Simulation summary

- hexagonal Ca3VCAs2 (space group P-6m2): DFT (r2SCAN) DOS within ~0.4 eV of EF 0.517 states/eV per atom, spin polarization around the Fermi energy 28.81 %, largest on-site spin moment 1.789 Bohr magnetons